Simulation summary

- Sc₂InO in P6₃/mmc, no. 194, temperature: 300: Boltzmann equation in r2SCAN mean fractional phonon linewidth at room temperature from r²SCAN Boltzmann transport calculations 0.73 %, off-diagonal fraction κOD/κL at room temperature (BTE, r2SCAN) 0.60 %
- GdIrSi₃ in I4mm, no. 107: DFT (r2SCAN) heat of formation -0.83 eV atom⁻¹